{"compound": "WSSe", "space_group": "P-6m2, No. 187", "system": "-3% biaxial strain in the (0001) plane, other dimensions held", "method": "SCAN", "orientationally averaged effective hole mass (harmonic average) [mₑ]": 0.611}
{"compound": "NbTa2MoS8", "space_group": "P-6m2, No. 187", "method": "DFT-LDA", "remark": "doubtful", "density of states within about 0.4 eV of the Fermi energy [states/eV per atom]": 0.500}